{"compound": "Au2S (gold(I) sulfide)", "space_group": "Pn-3m", "system": "at 4 GPa", "method": "rMS-RPBEl", "calculated band gap [eV]": 2.02}
{"compound": "Mg5ZnO6", "space_group": "P4/mmm", "system": "at 6 GPa", "method": "mBJ", "calculated band gap [eV]": 4.79}